Computed values

With r2SCAN molecular dynamics, we obtain for the recoil ejection of O from the surface of unpassivated a-HfO2 (kick along the outward normal to the O atom, which has 4 O-Hf bonds to the surface and lies 2.20 Å below the highest atom, 1.19 nm² cell at 0 K) (remark: not checked against measurements; a learned potential made the glass) an estimated outward kinetic energy of the ejected O atom after a recoil of 11.48 eV of 0.61 eV and an estimated outward kinetic energy of the ejected O atom after a recoil of 13.51 eV of 2.80 eV.